DFT results

rhombohedral Mg1 O6 Si1 Sn1 Zn1 (R3) (1/1 superlattice) was studied in MACE-MPA-0 (machine-learned potential), where its compression modulus equals 195 GPa.
cubic Co1 Ta2 W1 (Fm-3m) was studied in EAM (force field), where its compression modulus equals 168 GPa.